Compound; Symmetry; System; Method; Remark; Diffusion activation energy at constant vacancy concentration [eV]
hexagonal tantalum mononitride (TaN); P-62m, hexagonal; titanium diffusing by the vacancy mechanism, substituting for Ta, as a complex with a vacant Ta site; optB86b-vdW on r2SCAN geometries; "the same calculation in r2SCAN missed its lab check; may not be converged with the cell's size"; 3.99